First-principles data

amorphous InGaZnO4, H atom (neighbours Zn at 1.70 Å (which has 3 O), In at 1.91 Å (5 O); nearest O at 2.71 and 2.74 Å) at an O vacancy holding one H (charge -1; as H on metal; the missing O was bonded to 1 In, 1 Ga and 1 Zn; nearest metals Zn at 2.0 Å, In at 2.1 Å, Ga at 2.2 Å, Ga at 2.6 Å and Ga at 2.9 Å)
functional: HSE06 on r2SCAN geometries
remark: such values missed their lab check, which had only other elements; a learned potential made the glass; it may ionize in a larger cell; metals trap two of the electrons, and in HSE06 such forms are almost never as stable as charge +1
quadrupolar coupling C_Q(²H): 0.068 MHz
quadrupole asymmetry parameter η: 0.19